Ta$_{7}$Ni$_{7}$B$_{2}$P$_{5}$ (Amm2, orthorhombic), compare: mixture
functional: PBE against the same mixture
E(compound) − E(competing-phase mixture) in DFT-PBE: 28 meV atom⁻¹

Ir$_{3}$Si (I4/mcm, tetragonal), compare: mixture
functional: PBE against the same mixture
E(compound) − E(competing-phase mixture) in DFT-PBE: 12 meV atom⁻¹

K2BaSiO4 (I4/mcm), compare: mixture
functional: PBE against the same mixture
E(compound) − E(competing-phase mixture) in DFT-PBE: 54 meV atom⁻¹